Simulation summary

Ra₂LuSbO₆ (Fm-3m) by a calculation of effective masses (r2SCAN on HSE06's structure, without spin-orbit coupling) => depth of the highest opposite-spin valence state below the valence band maximum 0.00 eV